| crystal | space group | case | theory | remark | result | experimental value |
|---|---|---|---|---|---|---|
| Fe2Al3Si | Fd-3m | - | SevenNet-l3i5 (machine-learned potential) | - | formation energy -0.45 eV/atom | - |
| NaK$_2$P | P6$_3$/mmc, No. 194 | - | r²SCAN | - | bulk modulus 20 GPa | - |
| ordered In$_{0.8}$Al$_{0.2}$P$_{0.8}$As$_{0.2}$ | R3m, No. 160 | (11$\bar{2}$0)-plane biaxial strain: +2% | PBEsol | - | volume 25.5 Å³/atom | - |
| Y$_2$AsTe | R$\bar{3}$m, No. 166 | - | PET-OMat-S (machine-learned potential) | - | lowest optical phonon at the zone centre (negative if imaginary) 116.0 cm⁻¹ | - |
| Ag$_2$CuAu$_9$ | Cmmm, No. 65 | - | EAM (force field) | - | volume 16.5 Å³/atom | - |
| Mg$_3$Co$_2$Mn | P4/mmm, No. 123 | - | rVV10 | - | magnetic moment 0.98 μB/atom | - |
| Co (cobalt) | Fm$\bar{3}$m, No. 225 | uniaxial strain ∥ [001]: -1% | LDA | - | magnetic moment 1.49 μB/atom | unstrained Co (close-packed cubic, Fm-3m): saturation moment per atom 1.7 μB |
| Al$_2$CdTe$_4$ | P$\bar{4}$2m, No. 111 | - | LDA | - | elastic Debye temperature 196.6 K | - |
| PbCu$_6$ | R$\bar{3}$m, No. 166 | - | r²SCAN | - | volume 13.9 Å³/atom | - |
| Ti3TaTl2C2 | P3m1 | at 4.5 GPa | PBEsol+DMFT | - | computed band gap 0.00 eV | - |
| CuPd$_8$ | I4/mmm, No. 139 | - | LDA | - | density of states within about 0.2 eV of the Fermi level 1.655 states/eV per atom | - |
| AlCu$_3$Mn$_4$ | Immm, No. 71 | - | r²SCAN | doubtful | lattice constant c 11.30 Å | - |